Simulation summary

- In-Ga-Zn oxide (amorphous, 1:4:1 metal atomic ratio), metal with a share of the trapped electrons at an O vacancy (charge 0): r2SCAN ΔSCF (remark: not checked against measurements; a learned potential made the glass; some sites may ionize in a larger cell; some sites include a lasting rearrangement of the glass) average In 3d chemical shift at 10 indium sites from the mean indium binding energy in the defect-free film -0.29 eV, In 3d CLS (min. of 10 In sites, site BE minus average In BE in the defect-free film) -1.21 eV, In 3d BE shift vs. the defect-free film's In mean (highest of 10 sites occupied by In) 0.13 eV, site-to-site variation (1σ) in the In 3d core-level shift across the 10 sites where the atom in question is In 0.40 eV
- elementary step SiHF2* + * → SiHF* + F* on Rh(100): harmonic transition-state theory on rev-vdW-DF2 (remark: this method missed its lab check on barriers; only an estimate, as no saddle converged; a reactant or product has no intact minimum; further bonds break past the saddle) log10 kf(200 °C) in s⁻¹ 11.8, log10 kf(300 °C) in s⁻¹ 11.8, log10 kf(400 °C) in s⁻¹ 11.9
- otherwise clean Si0.5Ge0.5(001)-2×1 with its in-plane lattice constant fixed to that of Si (strain −2.0%), reaction GaCH3* → Ga* + CH3* (decomposition of an adsorbed fragment; the group's CH3 moves to a surface Ge atom that is bonded to its site) bridging neighbouring atoms of two dimers in one row (Si and Si), 2.36 nm² simulation cell: RPBE//r2SCAN+rVV10 (remark: r2SCAN+rVV10 missed its lab check on barriers; one random arrangement of the alloy; the reference surface relaxed to a lower form) Ea 1.11 eV, activation energy of the reverse reaction 1.54 eV
- Co(CH2CHCH2)(CO)3(ad) → Co(CH2CHCH)(CO)3(ad) + H(ad) on Co/Si-terminated CoSi(100) precovered with CH2CHCH2 at 2.6 × 10¹⁴ cm⁻², periodic surface cell of 1.56 square nanometres: RPBE//rev-vdW-DF2 (remark: any barrier to entering the layer is left out) ETS relative to the gas-phase reactant 1.53 eV
- diamond cubic silicon [Fd-3m, No. 227], Sn_Si–Te_Si, charge +1, spin 1/2, about C3v symmetry, nucleus: Si with 3 Si at 2.33 to 2.34 Å and 1 Te at 2.63 Å, with the most spin, mean of 3 alike: PBEsol on HSE06 geometries (remark: probably depends on the cell's size) Voronoi atomic spin population ρ 0.075 electrons
- hydroxylated α-Al2O3(0001) with 15.3 bridging OH per nm², reaction O-H* + SiMe2(OMe)2 → O-SiMe2(OMe)* + MeOH (first ligand exchange), computational cell spanning 1.37 nm^2: r2SCAN+rVV10 (remark: this method missed its lab check on barriers; a higher saddle may lie on the way) E_act (adsorbed reactants → TS) 1.34 eV, TS energy relative to isolated reactants 0.52 eV, activation barrier for the reverse reaction, starting from the adsorbed products 1.36 eV, overall activation energy (maximum energy increase from any state to any later state, including desorption) 1.34 eV
- AlP (space group F-43m) doped with 3.8×10²⁰ cm⁻³ Se occupying 1.56% of the P sublattice, neutral dopants on a regular lattice, r2SCAN cell of the dopant-free crystal, SOC off: TASK on r2SCAN geometries (remark: the same calculation in HSE06 missed its lab check) calculated Δ(EC − EV) of the pristine host with the same density n of jellium-compensated electrons -0.026 eV, optical mass m_opt with the donors replaced by host atoms and jellium at the same free-electron count 0.371 m0, Drude plasma frequency of the pristine host with the same electron concentration and a uniform compensating background 1.19 eV
- a bilayer of ZrSSe (Se-Zr-S from the bottom) on HfSe2 in AbC CbA stacking, sites lettered from the bottom, anions in capitals, strained to a common lattice: HSE06-D3(BJ) on r2SCAN+rVV10 geometries (remark: not checked against measurements) dipole potential step (upper vacuum relative to lower vacuum) 48.1 mV
- monoclinic hafnia [P2_1/c, No. 14], Nb_Hf–F_i, charge state 0: r2SCAN meta-GGA Bader effective charge of an individual Hf atom at a distance of 2.9 Å from the defect center 2.67 e, Bader effective charge of an individual O atom at a distance of 3.1 Å from the defect center -1.35 e, Bader effective charge of an individual O atom at a distance of 3.2 Å from the defect center -1.22 e, Bader effective charge of an individual O atom at a distance of 3.4 Å from the defect center -1.32 e, Bader effective charge of an individual O atom at a distance of 3.6 Å from the defect center -1.28 e, 2-atom average of the O net atomic charge (Bader) at 3.9 Å from the defect center -1.33 e
- Ti [P63/mmc], Cd migration by the vacancy mechanism, on Ti's site, paired with a vacancy of Ti: r2SCAN meta-GGA (remark: not checked against measurements; a structure wasn't relaxed in its final electronic state) migration energy in the (001) plane 0.67 eV, upper limit on the migration energy for diffusion in all three dimensions 0.87 eV, maximum saddle-point energy of the dopant-moving jumps, with the lowest dopant–vacancy pair as zero 0.67 eV, vacancy–solute binding energy, positive for attraction 0.19 eV
- luzonite Ga0.75Al0.25As, Nb_Ga, atomically ordered alloy: DD-RSH-CAM (remark: less sure for a partly filled d or f shell) (1+/0) charge transition level above the VBM 0.41 eV, (1+/0) charge transition level below the CBM 1.49 eV
- gas-phase conversion of MoO2Br2 to MoO2(CH3CH2O)Br via protonolysis by CH3CH2OH with release of HBr: ωB97X-D3(BJ) S(TS) − S(separated reactants) at 298 K and 1 bar on the singlet spin surface -170.3 J/(mol K), ΔE_ZPE (singlet TS minus separated reactants) -11.0 kJ/mol
- otherwise clean (110)-oriented AlSb surface, reaction AsH3(g) + CH3* → AsH2* + CH4(g) (exchange with a surface group; the molecule's H atom bonds to the surface group's C atom, and the rest of the molecule stays on the surface) at a surface Al atom, H on an adjacent Sb, 1.61 nm² surface cell: transition-state theory on RPBE//r2SCAN+rVV10 (remark: not checked against measurements) log10 r (r in s⁻¹ per free site), from the gas phase at 1 Torr and 400 °C -4.9, log10 r (r in s⁻¹ per free site), from the gas phase at 1 Torr and 550 °C -3.7, log10 r (r in s⁻¹ per free site), from the gas phase at 1 Torr and 700 °C -2.8, log10 of the rate constant in s⁻¹ from the adsorbed state at 400 °C 3.9
- ordered Mg0.5Zn0.5O [Pmc2_1, No. 26], S_O, chemically ordered alloy, host site 2a with 2 Mg/2 Zn coordination, d_avg = 1.98 Å, Δμ = 0 relative to the pure elements: HSE06 hybrid DFT (remark: not checked against measurements) E_form (EF at midgap) 2.66 eV, equilibrium charge state for a mid-gap Fermi level 0.00 e, formation energy (charge +2, Fermi level at VBM) 1.27 eV, formation energy (charge 0, Fermi level at VBM) 2.66 eV
- C on Si's site with added H near the interface of nitrided SiO2 on 4H-SiC(11-20), 0.9 Å into the 4H-SiC from interface 1: HISS (remark: one site in one model; the passivant doesn't stay bonded at the defect; not checked against measurements) binding energy of H relative to a free H atom (positive if bound), charge state +1 before and after binding 4.99 eV, binding energy of H relative to a free H atom (positive if bound), charge state 0 before and after binding 2.91 eV, energy gained on binding a free H atom with the Fermi level at the top of the 4H-SiC valence band 4.99 eV, energy released on binding a free H atom with the Fermi level in the middle of the 4H-SiC band gap 3.48 eV
- glassy Si4O5N2, reaction Si-O + H2 → Si-H + H-O of one molecule with one Si-O bond, reactant complex at a single typical site: bond length 1.63 Å, Si under attack with 2 O and 2 N neighbors, departing O with 2 Si neighbors and a bond angle of 152°: r2SCAN+rVV10 (remark: a learned potential made the glass) partial charge of the attacked silicon from Bader analysis 3.18 e, Bader charge q(O) of the leaving atom -1.65 e, Bader charge of the molecule-derived attacking H -0.01 e, QTAIM charge of the transferred H atom 0.01 e
- Σ59 (553)[1-10] symmetric tilt grain boundary in fcc Cu, pulled perpendicular to the grain boundary at fixed cross-section and 0 K, 50-site bicrystal cell, 2.5 Å across at minimum, grains 12 Å thick, energy cutoff of 450 eV: r2SCAN meta-GGA (remark: not checked against measurements) last normal stress before it first gives way 9.7 GPa
- diamond-cubic Ge [Fd-3m], Co on Ge's site, at the measured lattice, charge -2, spin 3/2, about Td symmetry: r2SCAN on HSE06 geometries total spin population on the Co atoms 2.13 electrons, total spin population on the Ge atoms 0.87 electrons
- bare Ru(0001), band of the C-C stretch of CH bonded to two C and Ru (the 3rd highest in wavenumber of 5 such; one mode per cell) at the reacting site after the step RuCp2 → Ru(C5H5)* + C5H5*, 1.0 nm² cell: rev-vdW-DF2 (remark: not checked against measurements; the product may have lower forms) absolute IR intensity A per cell (E-field perpendicular to the surface) 3.5 km/mol
- quartz (silica) [P3_221, No. 154], Mg_Si–Cu_i, charge +2, spin 3/2, about C1 symmetry, nucleus: O with 2 Si at 1.60 to 1.63 Å, 5.28 Å from the atom with the most spin: r2SCAN on HSE06 geometries (remark: in a test radical the isotropic part was over 25% off the all-electron value) a_iso(¹⁷O) -5.37 MHz, electron–nuclear dipolar coupling constant T for ¹⁷O (A∥ = A_iso + 2T) -6.84 MHz
- In-Ga-Zn oxide (amorphous, 2:1:2 metal atomic ratio), O atom (bonded to 4 Zn; to 3 Zn without the defect; 3.98 Å from the defect) at interstitial H (charge -1; as a hydroxyl; nearest metals Zn at 2.6 Å, In at 2.6 Å, In at 2.9 Å, In at 2.9 Å and In at 3.0 Å): r2SCAN meta-GGA (remark: not checked against measurements; a learned potential made the glass; it may ionize in a larger cell; metals trap two of the electrons, and in HSE06 such forms are almost never as stable as charge +1; without the cell's charged background, about 0.2 eV higher per unit of positive charge; with the core hole its sign may differ) initial-state O 1s core-level binding energy shift relative to the O average in the defect-free film -0.17 eV, initial-state oxygen 1s core-electron binding energy minus that of the same atom without the defect 0.35 eV
- gaseous SnMe2(iPr), name: isopropyldimethyltin: G0W0@ωB97X-D3(BJ)//ωB97X-D3(BJ) (remark: not checked against measurements) negative of the energy of occupied level 7 relative to vacuum, counted from the highest, degenerate levels grouped 12.1 eV, negative of the energy of occupied level 8 relative to vacuum, counted from the highest, degenerate levels grouped 13.6 eV, negative of the energy of occupied level 9 relative to vacuum, counted from the highest, degenerate levels grouped 13.9 eV, negative of the energy of occupied level 10 relative to vacuum, counted from the highest, degenerate levels grouped 14.1 eV, negative of the energy of occupied level 11 relative to vacuum, counted from the highest, degenerate levels grouped 14.1 eV, negative of the energy of occupied level 12 relative to vacuum, counted from the highest, degenerate levels grouped 15.2 eV
- periclase (magnesium oxide), Zn_i, charge state 0, defect concentration 1×10²⁰ cm⁻³, T = 300 K, within the RTA: PBEsol (partly with r2SCAN force constants) + T-matrix and Boltzmann transport (remark: the same calculation in r2SCAN missed its lab check) cut-off frequency below which phonon modes account for 50% of the lattice heat conduction 5.7 THz, phonon mean free path at 50% cumulative thermal conductivity 18 nm
- transition state for gas-phase ligand exchange between BBr3 and TiCl4 to give BBr2Cl and TiBrCl3, singlet PES, step 2/2: ωB97X-D3(BJ) magnitude of the imaginary vibrational frequency 115 cm-1, Hirshfeld charge of the first reactant fragment -0.06 e